Calculated properties

Calculations on a missing Ge atom in free-standing puckered monolayer GeSe with dielectric-dependent range-separated hybrid r2SCAN (remark: one charge is never the lowest in HSE06 (negative U); an unsure charge correction; a charge is only barely stable; such values missed their lab check) yield a (2+/+) CTL above the VBM of 0.21 eV, a (2+/+) CTL below the CBM of 2.45 eV, a vacuum-referenced (+2/+1) charge transition level of -5.31 eV, a (−/2−) CTL above the VBM of 1.50 eV, a (−/2−) CTL below the CBM of 1.16 eV and a vacuum-referenced (-1/-2) charge transition level of -4.02 eV.
With CCSD(T)//ωB97X-D3(BJ), we obtain for the gas-phase ion-pair formation e⁻ + SiF3(SMe) → SiF3⁻ + SMe⁺ + e⁻ (remark: not checked against measurements) a 0 K thermochemical threshold energy of 10.86 eV.
Calculations on the gas-phase dissociative electron attachment e⁻ + GeH3(iBu) → GeH3⁻ + iBu with B2GP-PLYP-D3(BJ)//ωB97X-D3(BJ) (remark: not checked against measurements) yield a 0 K thermochemical threshold energy of 1.68 eV.
With transition-state theory on optB88-vdW//r2SCAN+rVV10, we obtain for the reaction O-H* + Hf(NMe2)4 → O-Hf(NMe2)3* + HNMe2 (Hf(NMe2)4 = tetrakis(dimethylamido)hafnium) at a full inhibitor layer of acetic acid (bound by AcOH + OH* → C2H3O2* + H2O; 3.4 per nm²), less one molecule per cell, on a-SiO2 (4.1 OH/nm²) (supercell area 1.45 nm², p_gas = 10 Pa) (remark: not checked against measurements; from a constrained structure, not a true saddle; one patch of a glass that a learned potential made; the slab has a lower form; with estimated vibrations) a log kb (base 10, backward reaction, s⁻¹) at 250 °C of -1.0 and a lg of the reactive collision probability at the surface at 250 °C of 0.0.
With rev-vdW-DF2//r2SCAN+rVV10, we obtain for a reorganized amorphous Si3N4 surface with NH2 and NH terminations after HCl adsorption to a coverage of 1.7 nm⁻² (surface unit cell of 1.16 nm²) (remark: a rebuilt layer, which a real surface needn't reach; one patch of a glass that a learned potential made) a ΔE_vac vs. the unmodified surface (referenced to the potential deep in the slab) of 0.50 eV.
Calculations on the reaction (O)2HfCl2* + H2O → (O)2HfCl(OH)* + HCl (co-reactant's ligand exchange; following O-H* + HfCl4 → O-HfCl3* + HCl and then O-H* + O-HfCl3* → (O)2HfCl2* + HCl; the grafted Hf is bonded to two O of the surface) on hydroxylated monoclinic HfO2(-111) with 2.3×10¹⁴ cm⁻² terminal and 2.3×10¹⁴ cm⁻² bridging OH groups (surface cell area 1.31 nm²) with rev-vdW-DF2//r2SCAN+rVV10 (remark: not checked against measurements; the reference surface relaxed to a lower form) yield an adsorption energy before reaction, E(adsorbed) − E(separated) of -1.41 eV, an energy change on going from the separated reactants to the separated products of 0.38 eV, a reaction energy for the lowest-energy site found, between separated reactants and separated products of 0.27 eV, a ΔE_rxn from the separated reactants to the adsorbed products, prior to desorption of 0.28 eV and an E_des of the gaseous product of 0.10 eV.
Calculations on Cu_i in Si-rich a-SiN:H with 13 at.% H (in charge state +1, mean value across supercells) with DFT (r2SCAN) (remark: not checked against measurements; the glass is a bond-switching model) yield a barrier for 10 Å migration out of its deepest site of 2.01 eV.
With r2SCAN+rVV10, we obtain for coherently strained Ti on Pd(111) a pseudomorphic strain of the layer relative to its own hexagonal close-packed (0001) plane (positive when stretched) of -6.0 %.
With DFT (r2SCAN), we obtain for HfNiSi (hafnium nickel silicide) in Pnma (r²SCAN meta-GGA geometry, axes labelled c, a, b from longest to shortest) an areal ballistic conductance for transport normal to the (111) plane of 0.0705 ×10¹⁵ S/m².
With r2SCAN on HSE06 geometries, we obtain for Mg on Si's site next to interstitial H in 4H-SiC in P63mc (4H polytype, charge 0, spin 1/2, on the quasi-cubic site of Si, about C1 symmetry, nucleus: C with 3 Si at 1.85 to 1.87 Å and 1 Mg at 2.07 Å, with the most spin) a N↑ − N↓ in the atom's Voronoi cell of 0.407 electrons.
With r2SCAN+rVV10//rev-vdW-DF2, we obtain for MoF adsorbed on Mo(110) already carrying 8.0 N adatoms per square nanometre (1.12 nm² surface supercell) (remark: the same calculation in rev-vdW-DF2 missed its lab check on clean surfaces) an energy of formation from Mo(s), HF(g) and H2(g) of -1.03 eV and a change in adsorption energy relative to the clean surface (positive = weaker binding) of -0.62 eV.
Calculations on ZB Al0.75Sc0.25N containing silicon dopants on 18.8% of cation sites and compensating cation vacancies at a site fraction of 6.25% (fully relaxed, single Al24Sc12Si9N48 SQS) with DFT (r2SCAN) (remark: not checked against measurements) yield an a-axis length of 4.439 Å.
Calculations on an N atom (bonded to 2 C and Zr, and to Zn of the surface) of intact adsorbed Zr(NMe2)4 on bare amorphous InGaZnO4 (coverage 0.86 per nm²) with r2SCAN on r2SCAN+rVV10 geometries (remark: one small patch, and a learned potential made the glass; partly dissociated, with a bond stretched by over 18%) yield a Q_Bader of N (ground state) of -1.28 e, a final-state Bader charge of N, including the core-hole charge of -1.21 e and a Bader electron gain ΔN of the adsorbate in response to core ionization (overestimates the transferred charge) of 0.28.
Calculations on a H interstitial defect in alpha-calcium fluoride with r2SCAN with HSE06 band edges (remark: the host's gap may be too narrow) yield a (+/−) CTL above the VBM of 5.87 eV and a (+/−) CTL below the CBM of 3.58 eV.
Calculations on an isolated neutral S–Au atom pair (lowest-lying state found, central collision (b = 0), energy in the centre-of-mass frame) with scalar-relativistic PBE0 (remark: not checked against measurements) yield a r_min at 1000 eV of 0.599 Å and a r_min at 3000 eV of 0.4204 Å.
Calculations on solute Al atoms in vanadium nitride in P-6m2 (chemical potentials bounded by the elemental phases or spontaneous vacancy formation, competing compounds not considered) with RPBE on r2SCAN geometries (remark: not checked against measurements; a structure wasn't relaxed in its final electronic state) yield an activation energy for interstitial diffusion at equilibrium under V-rich conditions, referenced to the most stable site of 8.19 eV and an activation energy for interstitial diffusion at equilibrium under N-rich conditions, referenced to the most stable site of 10.14 eV.
Calculations on gaseous CH2NH2 (name: aminomethyl radical) with ωB97M-V//ωB97X-D3(BJ) (remark: not checked against measurements) yield a first vertical ionization energy of 7.01 eV.
With r2SCAN+rVV10, we obtain for a bilayer of H-MoSTe (S-Mo-Te from the bottom) on MoSe2 in AbA AcA stacking (sites lettered from the bottom, anions in capitals, strained to a common lattice) (remark: not checked against measurements) an energy difference ΔE with respect to the AbA BaB stacking order of 74.41 meV per unit cell, a d_int (distance between the layers' facing atomic planes) of 3.730 Å and an electrostatic potential difference (vacuum above minus vacuum below) of 1462.1 mV.
Calculations on the reaction OH(surface) + HBr(g) → Br(surface) + H2O(g) on reconstructed hydroxylated hexagonal La2O3(0001) (OH-terminated) with 5.0 OH/nm² replaced by Br (surface unit cell of 1.20 nm²) with RPBE//r2SCAN+rVV10 (remark: not checked against measurements; a rebuilt layer, which a real surface needn't reach) yield a mean ΔE_rxn from zero up to this coverage of -0.68 eV and a mean ΔE_rxn from 2.5 nm⁻² up to this coverage of -0.41 eV.
With rev-vdW-DF2, we obtain for N2H4 adsorbed on Ru(0001) already carrying 5.9 O adatoms per square nanometre (1.02 nm² surface supercell) an adsorbate net charge from Bader charge analysis of 0.25 e, a ΔΦ_ads of -0.53 eV and a wavenumber of the stiffest harmonic adsorbate mode of 3392 cm⁻¹.
With DFT (r2SCAN), we obtain for an O atom (bonded to 2 In and 2 Ga; 3.68 Å from the defect) at interstitial H (charge +1; as a hydroxyl; nearest metals Zn at 2.3 Å, In at 2.4 Å, Ga at 2.5 Å, Zn at 2.7 Å and In at 3.0 Å) in In-Ga-Zn oxide (amorphous, 4:2:3 metal atomic ratio) (remark: such values missed their lab check; a learned potential made the glass; includes a lasting rearrangement of the glass) a nuclear quadrupole coupling constant C_Q of ¹⁷O of 3.49 MHz and an asymmetry ηQ of the quadrupole coupling tensor of 0.89.
With r2SCAN on HSE06 geometries, we obtain for an oxygen divacancy in zinc oxide (charge +1, spin 1/2, about C1 symmetry, nucleus: Zn with 3 O at 1.93 to 1.94 Å, 3.35 Å from the atom with the most spin) (remark: this charge is never the stable one) a ⁶⁷Zn electric quadrupole coupling e²qQ/h of 44.0 MHz and a N↑ − N↓ in the atom's Voronoi cell of 0.149 electrons.
With PBEsol + Boltzmann transport with a constant mean free path, we obtain for MgRh6As4 in P-6m2 (r2SCAN structure) (remark: not checked against measurements) a three-axis-averaged transverse orbital Δρ/ρ(0) at Bℓ = 100 T nm (ℓ the mean free path) of 2.6 %, a three-axis-averaged transverse orbital Δρ/ρ(0) at Bℓ = 1000 T nm (ℓ the mean free path) of 70 %, an orbital contribution to the longitudinal magnetoresistance at Bλ = 100 T nm, averaged over x, y and z of 1.6 % and an orbital contribution to the longitudinal magnetoresistance at Bλ = 1000 T nm, averaged over x, y and z of 23 %.
With DFT (r2SCAN), we obtain for an In atom (bonded to 5 O; to 6 O without the defect; 2.88 Å from the defect) at interstitial H (charge -1; as H on metal; nearest metals In at 1.9 Å, In at 2.0 Å, Zn at 2.8 Å, In at 2.9 Å and Ga at 3.2 Å) in In-Ga-Zn oxide (amorphous, 1:4:1 metal atomic ratio) (remark: such values missed their lab check, which had only other elements; a learned potential made the glass; usually not the lowest form at this charge) a ¹¹⁵In quadrupole coupling C_Q (eQV_zz/h) of -191 MHz and an asymmetry ηQ of the quadrupole coupling tensor of 0.38.
Calculations on SiI2N(C(CH3)(NCH3))(CH3)* → Me-amd* + SiI2* on Ni-terminated δ-Ni2Si(100) (b < a < c) (Me-amd: N,N'-dimethylacetamidinate) with harmonic transition-state theory on optB88-vdW//rev-vdW-DF2 (remark: the same calculation in rev-vdW-DF2 missed its lab check on barriers; the barrier may be too low, as DFT didn't follow the whole path) yield a log10 of the forward rate coefficient in s⁻¹ at 200 °C of 11.0, a log10 of the forward rate coefficient in s⁻¹ at 300 °C of 11.4 and a log10 of the forward rate coefficient in s⁻¹ at 400 °C of 11.7.
Calculations on the reaction Si-N + H2 → Si-H + H-N of one molecule with one Si-N bond in silicon-rich a-SiN:H ([H] = 13 at.%, cell composition Si52N56H16) (single 1.85 Å bond picked for low TS energy, attacked Si 4-fold coordinated by N, leaving N 3-fold coordinated by Si with its other bonds at 110° and 131° to this one) with transition-state theory on r2SCAN+rVV10 (remark: not checked against measurements; the glass is a bond-switching model; no tunnelling or back reaction) yield a common logarithm of the preexponential factor A in s⁻¹ (T = 900 °C, zero-point contribution included) of 10.4.
With r2SCAN+rVV10, we obtain for a substrate-free Hf0.5Zr0.5O2 film 4 cation layers thick, cut parallel to the (110) plane of the tetragonal P42/nmc crystal (hkl in the 3.6 × 3.6 × 5.2 Å cell setting, plane-by-plane Hf/Zr alternation, pristine surfaces, symmetry enforced) (remark: not checked against measurements; keeps its phase only while its symmetry is held) an effective co-ordination number of cation layer 1, counting inwards from each face and averaging the two of 5.0 and an effective co-ordination number of cation layer 2, counting inwards from each face and averaging the two of 6.2.
With transition-state theory on r2SCAN+rVV10, we obtain for (ethylcyclopentadienyl)(pyrrolyl)ruthenium adsorbed on Cu2O(100) with 5.6 bridging OH per nm² (a model of copper's native oxide) (1.43 nm² cell) (remark: not checked against measurements) a kB T² d ln k_des/dT for molecular desorption at 250 °C of 1.07 eV, a log10 of the frequency factor for molecular desorption in s⁻¹ at 250 °C of 18.0, a log10 of the first-order rate constant for molecular desorption in s⁻¹ at 150 °C of 5.2, a log10 of the first-order rate constant for molecular desorption in s⁻¹ at 250 °C of 7.7, a log10 of the first-order rate constant for molecular desorption in s⁻¹ at 350 °C of 9.3 and a log10 of the first-order rate constant for molecular desorption in s⁻¹ at 450 °C of 10.5.
With transition-state theory on PBEsol with r2SCAN+rVV10's prefactor, we obtain for a single adsorbed iridium atom on (110)-oriented copper strained 1.5% in biaxial tension (remark: not checked against measurements; the adatom is metastable, as it's lower once it enters or rearranges the surface) a per-path rate constant for hopping in the direction with the second-lowest barrier at 25 °C of 2.5e-28 s⁻¹, a per-path rate constant for hopping in the direction with the second-lowest barrier at 100 °C of 2.6e-20 s⁻¹, a per-path rate constant for hopping in the direction with the second-lowest barrier at 250 °C of 3.6e-11 s⁻¹ and a per-path rate constant for hopping in the direction with the second-lowest barrier at 400 °C of 4.2e-06 s⁻¹.
Calculations on a surface Al atom (bonded to 3 O and H; 0.4 Å above the adsorbate-free surface's top heavy atom) beside intact adsorbed SiH2I2 on pristine α-Al2O3(0001) (adsorbed at a surface density of 0.73 × 10¹⁴ per cm²) with r2SCAN ΔSCF on r2SCAN+rVV10 geometries (remark: its lab check passed, but had no case like this; its calibration, in a metal, may not carry over; at best metastable, as a reacted form is lower) yield an Al 2p3/2 core-electron binding energy (CEBE) from the adsorbate-free substrate's vacuum level on a scale anchored to one measured line of 79.17 eV.
Calculations on off-center C on the Ta site in tantalum trialuminide in I4/mmm (TiAl3 prototype, Pearson symbol tI8) with DFT (r2SCAN) (remark: not checked against measurements; a host atom left its site as it relaxed) yield a ΔEf relative to the most stable C site (Al-rich limit set by E_f = 0 for a native defect) of 0.04 eV, a ΔEf relative to the most stable C site (Ta-rich limit set by E_f = 0 for a native defect) of 2.52 eV and a formation energy above that of the most favorable C site, for chemical potentials at the middle of their allowed range of 1.28 eV.
Calculations on the homogeneous gas reaction TiI4 + H → TiI3 + HI (abstraction by H) with transition-state theory with Eckart tunneling on r2SCAN-D4//ωB97X-D3(BJ) (remark: not checked against measurements) yield a log10 of the high-pressure-limit rate constant (cm³ molecule⁻¹ s⁻¹) at 100 °C of -9.4, a log10 of the high-pressure-limit rate constant (cm³ molecule⁻¹ s⁻¹) at 200 °C of -9.4, a log10 of the high-pressure-limit rate constant (cm³ molecule⁻¹ s⁻¹) at 300 °C of -9.5 and a log10 of the high-pressure-limit rate constant (cm³ molecule⁻¹ s⁻¹) at 400 °C of -9.5.